First-principles data

crystal, space group, method, largest atomic moment [μB], magnetisation [T], lead of parallel spins over the best other order [meV per magnetic atom]
F6 Fe2 V1, "C2/m, no. 12", r2SCAN+U, 3.48, 0.54, -14.4